DFT results

At the transition-state theory on optB88-vdW//r2SCAN+rVV10 (no better than guessing on published processes) level, the initial uptake of PH3 with no inhibitor on Si0.5Ge0.5(100)-(2×1), with one H on each dimer atom versus amorphous SiO2 with 4.1 OH per nm² (10 Pa precursor partial pressure) (remark: r2SCAN+rVV10 missed its lab check on sticking probabilities; first steps on ideal surfaces, not a film's selectivity; one patch of a glass that a learned potential made; the limits are for a further step that takes 1 s or no time; the slab has a lower form; this approach missed its lab check on selectivity) shows a lower limit of [log10 R_uptake(H-terminated SiGe) − log10 R_uptake(SiO2)] at 400 °C of 3.5, a lower limit of [log10 R_uptake(H-terminated SiGe) − log10 R_uptake(SiO2)] at 500 °C of 1.5, a lower limit of [log10 R_uptake(H-terminated SiGe) − log10 R_uptake(SiO2)] at 600 °C of 1.0, an upper limit of log10(uptake rate on H-terminated SiGe / uptake rate on SiO2) at 400 °C of 7.4, an upper limit of log10(uptake rate on H-terminated SiGe / uptake rate on SiO2) at 500 °C of 7.1 and an upper limit of log10(uptake rate on H-terminated SiGe / uptake rate on SiO2) at 600 °C of 6.3.